First-principles data

A Ga atom (bonded to 5 O; 1.66 Å from the defect) at an O vacancy (charge +2; the missing O was bonded to 3 Ga; nearest metals Ga at 1.7 Å, Ga at 2.1 Å, Ga at 2.7 Å, Ga at 2.7 Å and In at 3.3 Å) in amorphous InGaZnO4 (cooled at 3 K/ps) was studied in LAK on r2SCAN geometries (remark: such values missed their lab check; a learned potential made the glass; includes a lasting rearrangement of the glass), where its NQCC C_Q for Ga-71 equals -10.8 MHz.